DFT results

Si-O• defect near the SiO2/Si(001) interface in interface model 3, 5.3 Å into the amorphous SiO2 from interface 1, total charge 0, reaction: O-H + H′2 → O-H′ + HH′; r2SCAN + harmonic transition-state theory (remark: one path at one site in one model; only H's modes are counted; no tunnelling; the same calculation in HSE06 missed its lab check); H/D KIE for the forward step at 125 °C: 3.2; H/D KIE for the forward step at 400 °C: 2.6